Computed values

deprotonation of [AlCl(H2O)5]²⁺ in water to give [AlCl(OH)(H2O)4]⁺ and H⁺; ωB97M-V/SMD//B3LYP-D4 with no outer waters and a literature proton hydration energy (remark: this method missed its lab check; the method's mean absolute error on like measurements is 4.1 log units); ionisation constant pKa at 25 °C: -1.8; ΔG° of reaction at 25 °C: -10.4 kJ mol⁻¹
InGaZnO4 quenched into the amorphous state at 3 K ps⁻¹, 24 Ga atoms, defect-free quenched configuration #3; LAK on r2SCAN geometries (remark: such values missed their lab check; a learned potential made the glass); all-site mean magnitude of C_Q (eQV_zz/h) for ⁷¹Ga: 14.9 MHz; mean gallium-71 quadrupolar coupling magnitude C_Q for the 15 atoms with 4 oxygen nearest neighbours: 15.3 MHz; mean gallium-71 quadrupolar coupling magnitude C_Q for the 9 atoms with 5 oxygen nearest neighbours: 14.3 MHz
gaseous GeCl2(NH2)2, name: diaminodichlorogermane; binary-encounter-Bethe (BEB) theory on Hartree-Fock orbitals with an ωB97M-V threshold (remark: not checked against measurements); total electron-impact ionization cross section at 100 eV: 13.5 Å²; total electron-impact ionization cross section at 200 eV: 10.6 Å²; total electron-impact ionization cross section at 500 eV: 6.18 Å²; total electron-impact ionization cross section at 1000 eV: 3.72 Å²
complexation equilibrium [Cu(H2O)4]⁺ + C5H7O2⁻ ⇄ [Cu(C5H7O2)(H2O)] + 3 H2O in water, ligand, in any protonation state: acetylacetonate; PBE0-D3(BJ)/SMD//B3LYP-D4 with no outer waters (remark: the same calculation in ωB97M-V/SMD missed its lab check; the method's mean absolute error on like measurements is 8.8 log units); log stability constant (log₁₀ K) at 25 °C: 11.4
SiMeCl3 adsorbed on bare CoSi2(111), ending in a Si-Co-Si trilayer, undissociated, 0.91 molecules/nm²; r2SCAN+rVV10 (remark: not checked against measurements; at best metastable, as a reacted form is lower in r2SCAN+rVV10); binding energy to the surface (negative if bound): -0.42 eV
interstitial oxygen in amorphous indium gallium zinc oxide (In:Ga:Zn = 1:4:1), at a site where it rests at charge 0 as a peroxide ion, with O bonded to Ga at 1.92 Å, Ga at 1.95 Å, and O bonded to Ga at 2.03 Å, Zn at 2.06 Å, Fermi level at the conduction band minimum, against ½O2; DD-PBE0 (remark: a learned potential made the glass; not checked against measurements, and a related check on crystals missed; one site in one model); E_form, charge state 0: 0.74 eV; E_form, charge state -2: -2.15 eV
non-crystalline SiO2 carrying 4.1 OH per nm² of surface, F atom (in FN; bonded to N; accepting an H bond from O) of reacted NF3 (split into FNO (with O from the slab, with no bond to the surface) and 2 × F (on Si)), at a coverage of 0.69/nm²; HSE06 ΔSCF on r2SCAN+rVV10 geometries (remark: not checked against measurements; one small patch, and a learned potential made the glass; the surface is metastable, as it has a lower form; other products may be lower; less sure, as electrons probably drifted into a level that the hole pulls down); chemical shift ΔE_b of the fluorine 1s binding energy relative to fluorine bonded to nitrogen in NF3 vapour: -4.31 eV
single Te atom adsorbed on a suspended 2H-MoS2 monolayer; r2SCAN+rVV10 (remark: such values missed their lab check); E(0/+1) - E_VBM: -0.18 eV; donor ionization energy (0/+1): 1.95 eV; ε(+1/0) − E_vac: -6.34 eV; acceptor ionization energy (-1/0): 2.23 eV; E_CBM - E(-1/0): -0.46 eV; ε(0/-1) − E_vac: -3.93 eV
h-BN (P63/mmc), Cu substitutional on B; DD-RSH-CAM (remark: less sure for a partly filled d or f shell; this method missed its lab check); E(0/+1) - E_VBM: 1.16 eV; donor ionization energy (0/+1): 5.57 eV; acceptor ionization energy (-1/0): 2.94 eV; E_CBM - E(-1/0): 3.79 eV; E(-2/-1) - E_VBM: 6.15 eV; E_CBM - E(-2/-1): 0.58 eV
gaseous B(SiH3)⁺, doublet, cation of: (silyl)boron; ωB97X-D3(BJ); Hirshfeld charge on B: 0.52 e; Hirshfeld charge of the silyl group: 0.48 e; Hirshfeld spin population on the B atom: 0.78; spin population on the SiH3 fragment from Hirshfeld analysis: 0.22
amorphous mixed oxide of indium, gallium and zinc in the atomic proportions 3:2:1, In atom (with a share of the trapped electrons; neighbours O at 2.16, 2.28, 2.31 and 2.38 Å; nearest metal In at 2.89 Å; 5.52 Å from the defect) at interstitial H (charge -1; as a hydroxyl; nearest metals Ga at 2.3 Å, Zn at 2.5 Å, Ga at 2.6 Å, In at 2.8 Å and In at 2.8 Å); r2SCAN (remark: such values missed their lab check, which had only other elements; a learned potential made the glass; metals trap two of the electrons, and in HSE06 such forms are almost never as stable as charge +1; includes a lasting rearrangement of the glass); ¹¹⁵In quadrupolar coupling constant C_Q: -301 MHz; quadrupolar asymmetry parameter η_Q: 0.60
gaseous TiCl2(NEtMe)⁻, triplet, anion of: dichloro(ethylmethylamido)titanium; ωB97X-D3(BJ); ZPVE: 3.023 eV
cubic Ir (Fm-3m), free-standing (100) slab, 0.77 nm thick,, 4 ML thick; PBEsol + non-self-consistent spin-orbit coupling on rescaled r2SCAN geometries; Fermi-level DOS per atom: 1.45 states/(eV atom)
F-covered amorphous Al2O3 (7.2 F atoms/nm²), reaction Al* + 3 F* + SiH4(g) → Al vacancy + AlHF2(g) + SiH3F(g) at a top Al atom (originally bonded to 2 O and 2 F), surface area of 1.11 nm² per cell; r2SCAN+rVV10 (remark: this method missed its lab check on which materials etch; one patch of a glass that a learned potential made; the surface is metastable, as it has a lower form); overall energy of reaction per atom etched: 3.79 eV
a-SiC:H with 42 at.% H (modeled as Si40C44H60), reaction Si-Si + H2 → Si-H + H-Si of one molecule with one Si-Si bond, at one 2.49 Å bond picked for a low product, with the attacked Si bonded to 3 C and 1 Si, and the leaving Si to 1 H, 2 C and 1 Si at angles of 96°, 107° and 119° to the bond, before the molecule comes; r2SCAN+rVV10 (remark: the glass is a bond-switching model); Bader charge on the attacked Si atom: 1.84 e; AIM charge on the departing silicon atom: 2.13 e
clean W(110) surface, reaction Ru(tmm)(CO)3 → C7H5O3Ru* + H* (by C-H scission; Ru(tmm)(CO)3 = tricarbonyl(trimethylenemethane)ruthenium), A = 1.13 nm² per cell; optB88-vdW//r2SCAN+rVV10 (remark: r2SCAN+rVV10 missed its lab check on barriers; the adsorbed molecule has a nearly broken bond); reaction barrier from the adsorbed state: 0.35 eV
non-crystalline In-Zn oxide of metal composition In:Zn = 1:1, O atom (bonded to 3 In and 1 Zn; 3.82 Å from the defect) at interstitial H (charge +1; as a hydroxyl; nearest metals In at 2.3 Å, Zn at 2.5 Å, In at 2.6 Å, In at 2.6 Å and In at 2.9 Å); HSE06 on r2SCAN geometries (remark: such values missed their lab check; a learned potential made the glass); NQCC C_Q for ¹⁷O: -2.30 MHz
gas-phase dissociative ionization e⁻ + AlCl3(PMe3) → AlCl2(PMe3)⁺ + Cl + 2 e⁻; r2SCAN-D4//ωB97X-D3(BJ) (remark: not checked against measurements); thermochemical threshold E_th(0 K): 10.91 eV
Ru (P63/mmc), Ni migration by the vacancy mechanism, on Ru's site, paired with a vacancy of Ru; PBEsol on r2SCAN geometries (remark: not checked against measurements); 3D migration barrier: 2.11 eV; E_saddle,max (solute hops) − E_min (solute–vacancy pair): 1.78 eV; E_b(solute–vacancy), with E_b > 0 for attraction: 0.15 eV
elementary step CCCC_ad → 2 C2_ad on Al-terminated Al3Ta(110); harmonic transition-state theory on RPBE//rev-vdW-DF2 (remark: a lower minimum than the products' lies just after the saddle); base-10 logarithm of the per-site reverse rate constant in s⁻¹ at 300 °C and unit coverages: 6.6
initially bare MgO(100), after adsorbing 8.5 HBr per nm², reaction HBr(g) → HBr(surface, split or whole), 1.41 nm² cell; RPA@PBEsol//r2SCAN+rVV10 (remark: not checked against measurements; a rebuilt layer, which a real surface needn't reach); mean differential reaction energy over the range from zero to this coverage: -1.16 eV
GeSi3 (P-4m2), interstitial C, an ordered alloy; DD-RSH-CAM (remark: a lower state may be missing; this method missed its lab check); E(0/+1) - E_VBM: 0.18 eV; donor ionization energy (0/+1): 0.71 eV
zinc blende SiGe, Ag substitutional on Si, ordered alloy, ground-state structure in each charge state; DD-r2SCAN (remark: the spin is unsure; not checked against measurements); principal value of the isotropic elastic dipole tensor, P, for q = 0 (positive = expansive): 3.9 eV
wurtzite GaN (P63mc), Mg on Ga's site, charge 0, spin 1/2, about C1 symmetry, nucleus: Ga with 4 N at 1.91 to 1.96 Å, 1.91 Å from the atom with the most spin, mean of 2 alike, the lower in isotropic coupling's size of 2 such; DD-PBE0 on HSE06 geometries (remark: may not be the lowest state of this charge; the cell is far too small for this state; the isotropic part lacks core polarization); Fermi contact term for ⁶⁹Ga: -25.5 MHz; axial hyperfine coupling constant b of ⁶⁹Ga (with A∥ = a + 2b): -0.69 MHz